PBE gives a (110)-oriented B2 MgAu surface (space group Pm-3m) (9.2 Å film) a workfunction of 3.67 eV.
PBEsol predicts that a (110)-oriented chalcopyrite copper aluminum disulfide surface (space group I-42d) (3.8 Å film) has an electron affinity (EA) of 3.36 eV.